First-principles data

K2CAs2 (space group C2/m) by HSE06 -> average K nearest-neighbor distance 3.046 angstrom